Computed values

1. dried amorphous SiO2 substrate with exposed, strained silicon sites and 1.4 × 10¹⁴ free OH groups per cm², surface O atom (bonded to H and Si; donating an H bond to S; 1.3 Å below the adsorbate-free surface's top heavy atom) beside reacted EtSH (split into C2H5S (on Si) and H (on O)), 0.69 nm⁻² coverage: r2SCAN ΔSCF on r2SCAN+rVV10 geometries (remark: its lab check passed, but had no case like this; one small patch, and a learned potential made the glass; the surface is metastable, as it has a lower form; other products may be lower) O 1s BE (vs. E_vac of the adsorbate-free surface, one-point calibration to experiment) 537.62 eV, ΔBE(O 1s) vs. the substrate peak -0.54 eV, initial-state contribution to the O 1s core-level shift relative to the substrate peak -0.63 eV, final-state contribution to the O 1s core-level shift relative to the substrate peak 0.09 eV
2. bare amorphous InGaZnO4, O atom (in C2H5O; bonded to C, and to 2 Zn of the surface) of reacted Si(OEt)4 (split into C6H15O3Si (on O and Zn) and C2H5O (on Zn)), coverage 0.86 per nm²: r2SCAN ΔSCF on r2SCAN+rVV10 geometries (remark: its lab check passed, but had no case like this; one small patch, and a learned potential made the glass; other products may be lower) O 1s BE (vs. E_vac of the adsorbate-free surface, one-point calibration to experiment) 536.99 eV, ΔBE(O 1s) vs. the substrate peak 0.95 eV, initial-state contribution to the O 1s core-level shift relative to the substrate peak 0.13 eV, final-state contribution to the O 1s core-level shift relative to the substrate peak 0.82 eV
3. hydroxylated monoclinic HfO2(-111), with 2.3 terminal OH and 2.3 bridging OH per nm², surface O atom (bonded to 3 Hf, and to Si of the adsorbate; 1.2 Å below the adsorbate-free surface's top heavy atom) beside intact adsorbed Si2H6, coverage 0.76 per nm²: r2SCAN ΔSCF on r2SCAN+rVV10 geometries (remark: its lab check passed, but had no case like this) O 1s BE (vs. E_vac of the adsorbate-free surface, one-point calibration to experiment) 536.04 eV, ΔBE(O 1s) vs. the substrate peak 0.84 eV, initial-state contribution to the O 1s core-level shift relative to the substrate peak 0.53 eV, final-state contribution to the O 1s core-level shift relative to the substrate peak 0.31 eV
4. Mo(110), with half a layer of O in threefold hollows (2×1), surface O atom (bonded to 3 Mo, and to Al of the adsorbate; 0.2 Å above the adsorbate-free surface's top heavy atom) beside intact adsorbed AlMe2Cl, coverage 0.89 per nm²: PBEsol ΔSCF on r2SCAN+rVV10 geometries (remark: its lab check passed, but had no case like this; at best metastable, as a reacted form is lower) O 1s binding energy (referenced to the Fermi level, calibrated to one measured line) 531.21 eV
5. clean α-Al2O3(0001), surface O atom (bonded to 3 Al, and to Ti of the adsorbate; level with the adsorbate-free surface's top heavy atom; one of 3 alike) beside reacted TiI4 (split into I3Ti (on Al and O) and I (on Al)), 0.73 nm⁻² coverage: PBEsol ΔSCF on r2SCAN+rVV10 geometries (remark: its lab check passed, but had no case like this; other products may be lower; less sure, as electrons probably drifted into a level that the hole pulls down) O 1s BE (vs. E_vac of the adsorbate-free surface, one-point calibration to experiment) 536.65 eV, ΔBE(O 1s) vs. the substrate peak 1.19 eV
6. Ru(0001) (clean surface), O atom (in CO; bonded to C; one of 2 alike) of the adsorbed product of the step Co(C5H5)(CO)* → Co(C5H5)* + CO* (earlier: CoCp(CO)2 dissociates at its bond to CO), 0.99 nm⁻² coverage: PBEsol ΔSCF on r2SCAN+rVV10 geometries (remark: its lab check passed, but had no case like this; not fully relaxed in its magnetic state; may be in another magnetic state; the product may have lower forms) O 1s binding energy (referenced to the Fermi level, calibrated to one measured line) 531.81 eV
7. Pt(111) (clean surface), O atom (in C5MoO5; bonded to C; O-C 1.16 Å; one of 3 alike) of the adsorbed product of the step Mo(CO)6 → Mo(CO)5* + CO*, 0.94 nm⁻² coverage: r2SCAN ΔSCF on r2SCAN+rVV10 geometries (remark: its lab check passed, but had no case like this; the program warned about the relaxation's electronic state; the product may have lower forms) O 1s binding energy (referenced to the Fermi level, calibrated to one measured line) 530.96 eV
8. clean monoclinic ZrO2(-111) slab, surface O atom (bonded to 2 Zr, and to Si of the adsorbate; 0.2 Å above the adsorbate-free surface's top heavy atom) beside reacted Si2Cl6 (split into Cl4Si2 (on O and Zr) and 2 × Cl (on Zr)), 0.75 nm⁻² coverage: PBEsol ΔSCF on r2SCAN+rVV10 geometries (remark: its lab check passed, but had no case like this; other products may be lower) O 1s BE (vs. E_vac of the adsorbate-free surface, one-point calibration to experiment) 536.62 eV, ΔBE(O 1s) vs. the substrate peak 1.28 eV